monoclinic Ge2BiSbTe2Se3 [Cm]
functional: GGA-PBEsol
remark: doubtful: the cell and its end members may not have kept one structure
energy of mixing from Ge2BiSbTe5 and Ge2BiSbSe5 in the Cm structure: 3.653 meV/atom